Task: estimate the PET-OMAD-S (machine-learned potential) result for Mg3SeTe2 (P-3m1).
Answer: volume 23.8 Å³ per atom

Task: estimate the PET-OMat-S (machine-learned potential) result for MnCo4In3 (R-3m) (under biaxial strain of +1% in the (0001) plane).
Answer: energy relative to the unstrained cell 2.419 meV/atom and mean in-plane stress, positive in tension 2.658 GPa

Q: What does r2SCAN+D3(BJ) give for ScSb3S2Se2Te2 (Cm)?
A: The hole mass (harmonic mean over directions) is 0.317 m_e.

Q: What does Stillinger-Weber (force field) give for Cd3ZnTe2Se2 (Pm) (P1 order with 58% unlike pairs)?
A: The volume is 29.3 Å³ per atom.

Q: What does HSE06 give for strontium aluminum niobate (Sr2AlNbO6) (P4/mmm) (uniaxial [001] strain of -1%)?
A: The calculated smallest direct gap is 2.469 eV, the energy relative to the unstrained cell is 0.992 meV/atom and the uniaxial stress, positive in tension is -2.484 GPa.

Task: estimate the SOGGA11 result for LiSr2AgP2 (P-6m2).
Answer: formation energy -0.99 eV per atom

Q: What does EAM (force field) give for sigma-Ta2Al (uniaxial [100] strain of -0.5%)?
A: The energy relative to the unstrained cell is 0.197 meV/atom and the uniaxial stress, positive in tension is -0.693 GPa.

Task: estimate the r2SCAN result for Ag7Au (C2/m) (in the unit cell of Ag7Cu).
Answer: density of states within about 0.2 eV of the Fermi level 0.227 states/eV per atom

Task: estimate the HSE06 result for NiAl4 (I4/m) (under biaxial strain of +2.4% in the (001) plane).
Answer: volume 14.8 Å³ per atom

Q: What does r2SCAN give for WCo3Si5 (I-4m2) (+1.6% biaxial strain in the (001) plane)?
A: The volume is 13.4 Å³ per atom.

Q: What does PBEsol+DMFT give for TaTiPtSe6 (Cm) (P = 1 GPa)?
A: The calculated band gap is 0.00 eV.

Task: estimate the MACE-MPA-0 (machine-learned potential) result for PtSn2 (I4/mcm).
Answer: formation energy -0.36 eV per atom

Task: estimate the r2SCAN+SOC result for CuGe2As3 (Imm2).
Answer: calculated band gap 0.00 eV

Q: What does mBJ give for wolframite nickel tungstate?
A: The magnetic moment is 0.33 μB per atom.

Q: What does rigid-ion Morse (force field) give for ilmenite-type zinc metastannate?
A: The volume is 11.2 Å³ per atom.

Q: What does r2SCAN give for BaBi2S4 (Cmcm)?
A: The median energy of the optical transitions is 3.756 eV.